{"formula": "NaTl2CrF6", "sg": "Fm-3m, #225", "xc": "r²SCAN+U", "remark": "the magnetic order is undecided", "site magnetic moment (max.) [Bohr magnetons]": 2.41, "magnetization [T]": 0.23, "min(E_non-FM) − EFM [meV per magnetic atom]": 0.0}
{"formula": "CsSc3HfGeN3", "sg": "Cmcm, #63", "xc": "r²SCAN", "shear modulus [GPa]": 34, "tensile modulus [GPa]": 80}